Simulation summary

Crystal, Symmetry, System, Theory, Remark, Change in total magnetization of the cell upon insertion of one Mg atom [μ_B]
Co₃Fe₂, I4/mmm, interstitial magnesium atom, DFT (r2SCAN), -, -0.52
Ni₆NdGe₄, P6̄m2, interstitial magnesium atom, DFT (r2SCAN), 4f moments left out, 0.00
Ni₂Co, Immm, interstitial magnesium atom, DFT (r2SCAN), -, -0.32
Al₆Pt₄Sm, P6̄m2, interstitial magnesium atom, DFT (r2SCAN), 4f moments left out, 0.00